Simulation summary

With TASK on r²SCAN geometries, we obtain for the extrinsic stacking fault on (111) in Ge in Fd-3m (repeated every 52 Å) (remark: not checked against measurements) a calculated band gap without the fault of 0.812 eV.

Calculations on the (110) antiphase boundary in cubic indium arsenide InAs in #216 (after sliding sideways from the ideal structure, under 3% compressive strain along the plane's normal, counting the work against that constant stress, repeated every 30 Å) with HSE06 on r²SCAN geometries (remark: not checked against measurements; the cell has little or no gap) yield a calculated band gap without the fault of 0.369 eV.

Calculations on the (11-20) PSF in hexagonal aluminum nitride AlN in #186 (with a shift of 1/2[1-101], repeated every 30 Å) with TASK on r²SCAN geometries (remark: not checked against measurements) yield a calculated band gap without the fault of 5.904 eV.

Calculations on the I_1 stacking fault on (0001) in hexagonal gallium arsenide GaAs in #186 (repeated every 49 Å) with HSE06 on r²SCAN geometries yield a calculated band gap without the fault of 1.354 eV.

Calculations on the (111) coherent twin boundary in cubic aluminum arsenide AlAs in #216 (a rotation twin, under 2% compressive biaxial strain in the plane, repeated every 36 Å) with r²SCAN (remark: not checked against measurements) yield a calculated band gap without the fault of 1.641 eV.

Calculations on the (111) intrinsic stacking fault in cubic gallium antimonide GaSb in #216 (repeated every 50 Å) with TASK on r²SCAN geometries (remark: not checked against measurements) yield a calculated band gap without the fault of 0.866 eV.

Calculations on the coherent twin boundary on (111) in CdTe in F-43m (a rotation twin, under 2% tensile biaxial strain in the plane, repeated every 34 Å) with HSE06 on r²SCAN geometries (remark: not checked against measurements) yield a calculated band gap without the fault of 1.320 eV.

With HSE06 on r²SCAN geometries, we obtain for the (111) coherent twin boundary in cubic C in #227 (under 3% compressive strain along the plane's normal, counting the work against that constant stress, repeated every 36 Å) (remark: not checked against measurements) a calculated band gap without the fault of 5.276 eV.

Calculations on the (111) coherent twin boundary in cubic BAs in #216 (a rotation twin, under 2% tensile biaxial strain in the plane, repeated every 36 Å) with HSE06 on r²SCAN geometries (remark: not checked against measurements) yield a calculated band gap without the fault of 1.750 eV.

With r²SCAN, we obtain for the extrinsic (extra-plane) stacking fault on (111) in cubic beryllium telluride BeTe in #216 (repeated every 52 Å) (remark: not checked against measurements) a calculated band gap without the fault of 2.376 eV.

Calculations on the (111) coherent twin boundary in cubic gallium phosphide GaP in #216 (a rotation twin, under 2% compressive biaxial strain in the plane, repeated every 35 Å) with HSE06 on r²SCAN geometries (remark: not checked against measurements) yield a calculated band gap without the fault of 2.064 eV.

Calculations on the (111) coherent twin boundary in cubic BN in #216 (a rotation twin, under 3% tensile strain along the plane's normal, counting the work against that constant stress, repeated every 34 Å) with HSE06 on r²SCAN geometries (remark: not checked against measurements) yield a calculated band gap without the fault of 5.712 eV.

With TASK on r²SCAN geometries, we obtain for the single Shockley stacking fault (3,1) on (0001) in SiC in P63mc (4H polytype, Zhdanov numbers counted towards the Si face, under 3% compressive strain along the plane's normal, counting the work against that constant stress, repeated every 49 Å) (remark: not checked against measurements) a calculated band gap without the fault of 2.872 eV.

With r²SCAN, we obtain for the (111) coherent twin boundary in cubic indium phosphide InP in #216 (a rotation twin, under 3% tensile strain along the plane's normal, counting the work against that constant stress, repeated every 35 Å) (remark: not checked against measurements) a calculated band gap without the fault of 0.775 eV.

With TASK on r²SCAN geometries, we obtain for the twin-like I3 (T2) stacking fault on (0001) planes in hexagonal cadmium selenide CdSe in #186 (repeated every 57 Å) (remark: not checked against measurements) a calculated band gap without the fault of 2.112 eV.

Calculations on the (111) coherent twin boundary in cubic beryllium selenide BeSe in #216 (a rotation twin, repeated every 36 Å) with HSE06 on r²SCAN geometries (remark: not checked against measurements) yield a calculated band gap without the fault of 3.487 eV.

With r²SCAN, we obtain for the four-layer ABAB-stacked (hexagonal) inclusion on (111) in cubic zinc telluride ZnTe in #216 (both faces together, repeated every 57 Å) (remark: not checked against measurements) a calculated band gap without the fault of 1.797 eV.

Calculations on the 3-layer microtwin on (111) in cubic indium antimonide InSb in #216 (both faces together, repeated every 57 Å) with HSE06 on r²SCAN geometries (remark: not checked against measurements; the cell has little or no gap) yield a calculated band gap without the fault of 0.251 eV.

With HSE06 on r²SCAN geometries, we obtain for the IDB* inversion domain boundary on (11-20) in hexagonal zinc oxide ZnO in #186 (repeated every 29 Å) (remark: not checked against measurements) a calculated band gap without the fault of 2.544 eV.

With HSE06 on r²SCAN geometries, we obtain for the (111) coherent twin boundary in cubic cadmium sulfide CdS in #216 (a rotation twin, repeated every 34 Å) (remark: not checked against measurements) a calculated band gap without the fault of 2.108 eV.

With HSE06 on r²SCAN geometries, we obtain for the (111) intrinsic stacking fault in cubic zinc selenide ZnSe in #216 (under 3% tensile strain along the plane's normal, counting the work against that constant stress, repeated every 47 Å) (remark: not checked against measurements) a calculated band gap without the fault of 2.215 eV.

Calculations on the I2 stacking fault on (0001) in GaN in P63mc (repeated every 52 Å) with TASK on r²SCAN geometries (remark: not checked against measurements) yield a calculated band gap without the fault of 3.110 eV.

With HSE06 on r²SCAN geometries, we obtain for the (111) coherent twin boundary in cubic Si in #227 (under 3% tensile strain along the plane's normal, counting the work against that constant stress, repeated every 36 Å) (remark: not checked against measurements) a calculated band gap without the fault of 1.081 eV.

With HSE06 on r²SCAN geometries, we obtain for the twin-like I3 (T2) stacking fault on (0001) planes in hexagonal zinc sulfide ZnS in #186 (repeated every 50 Å) a calculated band gap without the fault of 3.443 eV.